Calculated properties

CaAu(SeO3)2 (C2/c, #15)
functional: r²SCAN
number of electrons in occupied 5d states per Au atom: 9.2
mean energy of the filled gold 5d states measured from the valence band edge: -3.56 eV
number of electrons in occupied 4p states per Se atom: 2.1
mean energy of the filled selenium 4p states measured from the valence band edge: -5.92 eV
number of electrons in occupied 2p states per O atom: 4.9
mean energy of the filled oxygen 2p states measured from the valence band edge: -3.87 eV

HfZrMnFe (F-43m)
functional: r²SCAN
color coordinate L*: 70
CIE a*: 0.00
b* (CIELAB color): -4
CIELAB chroma: 4

Rb3PaNp3S8 (R-3m)
functional: r2SCAN+rVV10
dNN(Pa–S): 2.75 angstrom
dNN(Np–S): 2.82 angstrom
dNN(Rb–S): 3.35 angstrom

KTlCaBr6 (P-31c, #163)
functional: r2SCAN+rVV10
Vzz(K): -0.127 ×10²¹ V/m²
ηQ(K): 0.00
size of the K NMR quadrupolar coupling CQ: 0.186 MHz
highest-frequency K NQR line: 0.093 MHz
Vzz(Tl): -1.18 ×10²¹ V/m²
ηQ(Tl): 0.00

Sr6InSi2 (Immm, #71)
functional: r²SCAN
net magnetic moment μ: 0.2 μB/atom

La2Cu2AsO2Se (P4mm, #99)
functional: r²SCAN
remark: metallic, and in good metals electrons carry most of the heat
ratio of bulk to shear moduli (K/G): 1.92
longitudinal sound velocity: 4.50 km/s
transverse sound velocity: 2.49 km/s
average sound velocity: 2.78 km/s
T_Debye: 314 K
lower limit of lattice thermal conductivity: 0.76 W/m·K

RbLi(NH2)2 (Pnma, #62)
functional: r2SCAN+rVV10
splitting of the top two valence bands: 0.00 eV

CsLiMgS2 (I-4m2, #119)
functional: r2SCAN+rVV10
B0: 31 GPa

Ba2RhPd3Bi4 (P-4m2, #115)
functional: r2SCAN+rVV10
mean Bader effective charge QB of Ba: 1.29 e
mean Bader effective charge QB of Rh: -0.61 e
mean Bader effective charge QB of Pd: -0.63 e
mean Bader effective charge QB of Bi: -0.02 e

SrMnF5 (C2/c)
functional: HSE
calculated direct gap Eg^dir: 4.10 eV

NaCaMnBr5 (C2/c, #15)
functional: r2SCAN+U+rVV10
hole effective mass along [101]: 1.6 m_e
hole mass 8° off [10−1]: 16 m_e
effective hole mass parallel to b: 17 m_e

C12H12CoN2O6V2 (P-1, #2)
functional: r2SCAN+rVV10
C11: 21.7 GPa
C12: 19.5 GPa
C13: 10.6 GPa
C22: 47.0 GPa
C23: 27.5 GPa
C33: 51.7 GPa

La5Zn2Ge (I4/mcm)
functional: r²SCAN
heat of formation: -0.4 eV per atom

CuZnSn2As4 (I-4)
functional: r2SCAN+rVV10
color coordinate L*: 65
CIE a*: 3
b* (CIELAB color): -1
CIELAB chroma: 3

In2S3 (R-3, #148)
functional: r2SCAN shifted to the HSE06 gap
refractive index at 589 nm (E ⊥ c): 2.97
refractive index along the c axis at 589 nm: 3.03
measured: In2S3 (γ, P-3m1): refractive index 3.06 (300 K, As-doped), refractive index 2.84 (300 K, Sb-doped)

Sr2Ag2Al (C2/m, #12)
functional: r²SCAN
R at λ = 450 nm: 63 %
R at λ = 550 nm: 59 %
R at λ = 633 nm: 64 %
R at λ = 650 nm: 65 %